Simulation summary

We ran r2SCAN+U on Ca$_{2}$FeNbO$_{6}$ (P2$_{1}$/c, No. 14) and found that its stiffness matrix element C$_{44}$ is 109 GPa, its stiffness matrix element C$_{55}$ is 92.9 GPa, its stiffness matrix element C$_{66}$ is 87.8 GPa, its stiffness matrix element C$_{15}$ is 3.0 GPa, its stiffness matrix element C$_{25}$ is 0.3 GPa and its stiffness matrix element C$_{35}$ is 1.4 GPa.
We ran r²SCAN on sodium monosilicide (NaSi) (C2/c, No. 15) and found that its stiffness matrix element C$_{44}$ is 15.9 GPa, its stiffness matrix element C$_{55}$ is 17.7 GPa, its stiffness matrix element C$_{66}$ is 9.4 GPa, its stiffness matrix element C$_{15}$ is 9.5 GPa, its stiffness matrix element C$_{25}$ is 7.1 GPa and its stiffness matrix element C$_{35}$ is -1.1 GPa.
We ran r²SCAN on SrLa$_{2}$F$_{8}$ (Cm, No. 8) (remark: elastically unstable) and found that its stiffness matrix element C$_{46}$ is 10.5 GPa.
When LiEuH$_{3}$ (Pm$\bar{3}$m, No. 221) is calculated with r²SCAN, the stiffness matrix element C$_{11}$ is 118 GPa, the stiffness matrix element C$_{12}$ is 13.9 GPa and the stiffness matrix element C$_{44}$ is 52.8 GPa.
We ran r²SCAN on PdPt$_{2}$Sn$_{6}$ (P$\bar{3}$m1, No. 164) and found that its stiffness matrix element C$_{11}$ is 138 GPa, its stiffness matrix element C$_{12}$ is 79.9 GPa, its stiffness matrix element C$_{13}$ is 84.5 GPa, its stiffness matrix element C$_{33}$ is 135 GPa, its stiffness matrix element C$_{44}$ is 29.1 GPa and its stiffness matrix element C$_{14}$ is 2.3 GPa.
When Fe$_{4}$Rh$_{2}$Ir$_{3}$ (C2/m, No. 12) is calculated with r²SCAN, the stiffness matrix element C$_{44}$ is 163 GPa, the stiffness matrix element C$_{55}$ is 94.0 GPa, the stiffness matrix element C$_{66}$ is 160 GPa, the stiffness matrix element C$_{15}$ is 39.4 GPa, the stiffness matrix element C$_{25}$ is -17.1 GPa and the stiffness matrix element C$_{35}$ is -37.7 GPa.
We ran r2SCAN+rVV10 on Y$_{6}$Bi$_{3}$SbAs$_{2}$ (C2/m, No. 12) and found that its stiffness matrix element C$_{44}$ is 68.7 GPa, its stiffness matrix element C$_{55}$ is 36.3 GPa, its stiffness matrix element C$_{66}$ is 33.0 GPa, its stiffness matrix element C$_{15}$ is 16.4 GPa, its stiffness matrix element C$_{25}$ is -9.4 GPa and its stiffness matrix element C$_{35}$ is -8.0 GPa.
We ran r2SCAN+rVV10 on SrY2Te4 (P2/m) and found that its stiffness matrix element C$_{11}$ is 72.4 GPa, its stiffness matrix element C$_{12}$ is 17.7 GPa, its stiffness matrix element C$_{13}$ is 23.5 GPa, its stiffness matrix element C$_{22}$ is 71.7 GPa, its stiffness matrix element C$_{23}$ is 19.4 GPa and its stiffness matrix element C$_{33}$ is 49.4 GPa.
When BaCaGa2 (P4/mmm) is calculated with r²SCAN, the stiffness matrix element C$_{11}$ is 47.2 GPa, the stiffness matrix element C$_{12}$ is 30.5 GPa, the stiffness matrix element C$_{13}$ is 20.7 GPa, the stiffness matrix element C$_{33}$ is 72.4 GPa, the stiffness matrix element C$_{44}$ is 26.0 GPa and the stiffness matrix element C$_{66}$ is 37.6 GPa.
When Ca$_{8}$Ga$_{2}$Sn (C2/m, No. 12) is calculated with r²SCAN, the stiffness matrix element C$_{44}$ is 26.0 GPa, the stiffness matrix element C$_{55}$ is 8.0 GPa, the stiffness matrix element C$_{66}$ is 24.6 GPa, the stiffness matrix element C$_{15}$ is -6.6 GPa, the stiffness matrix element C$_{25}$ is -0.3 GPa and the stiffness matrix element C$_{35}$ is -1.6 GPa.
We ran r²SCAN on Sr$_{2}$Pd$_{3}$AuAs$_{4}$ (P$\bar{4}$m2, No. 115) and found that its stiffness matrix element C$_{11}$ is 131 GPa, its stiffness matrix element C$_{12}$ is 58.8 GPa, its stiffness matrix element C$_{13}$ is 79.3 GPa, its stiffness matrix element C$_{33}$ is 142 GPa, its stiffness matrix element C$_{44}$ is 36.8 GPa and its stiffness matrix element C$_{66}$ is 20.4 GPa.
We ran r2SCAN+rVV10 on C$_{18}$H$_{36}$La$_{2}$O$_{18}$S$_{6}$ (P$\bar{1}$, No. 2) and found that its stiffness matrix element C$_{24}$ is -2.3 GPa, its stiffness matrix element C$_{25}$ is -2.6 GPa, its stiffness matrix element C$_{26}$ is -5.0 GPa, its stiffness matrix element C$_{34}$ is 13.9 GPa, its stiffness matrix element C$_{35}$ is -2.5 GPa and its stiffness matrix element C$_{36}$ is 3.1 GPa.
When Zr2Ni3P3 (Pnma) is calculated with r²SCAN, the stiffness matrix element C$_{11}$ is 298 GPa, the stiffness matrix element C$_{12}$ is 140 GPa, the stiffness matrix element C$_{13}$ is 124 GPa, the stiffness matrix element C$_{22}$ is 297 GPa, the stiffness matrix element C$_{23}$ is 110 GPa and the stiffness matrix element C$_{33}$ is 312 GPa.
We ran r²SCAN on InGaAl2O6 (C2/c, no. 15) and found that its stiffness matrix element C$_{46}$ is 20.9 GPa.
We ran r²SCAN on Rh$_{5}$Ga$_{2}$Si (Pbam, No. 55) and found that its stiffness matrix element C$_{11}$ is 315 GPa, its stiffness matrix element C$_{12}$ is 149 GPa, its stiffness matrix element C$_{13}$ is 186 GPa, its stiffness matrix element C$_{22}$ is 349 GPa, its stiffness matrix element C$_{23}$ is 176 GPa and its stiffness matrix element C$_{33}$ is 363 GPa.
When Ba$_{7}$Ti(BO$_{3}$)$_{6}$ (R$\bar{3}$, No. 148) is calculated with r²SCAN, the stiffness matrix element C$_{11}$ is 99.3 GPa, the stiffness matrix element C$_{12}$ is 36.8 GPa, the stiffness matrix element C$_{13}$ is 55.2 GPa, the stiffness matrix element C$_{33}$ is 136 GPa, the stiffness matrix element C$_{44}$ is 29.6 GPa and the stiffness matrix element C$_{14}$ is 0.2 GPa.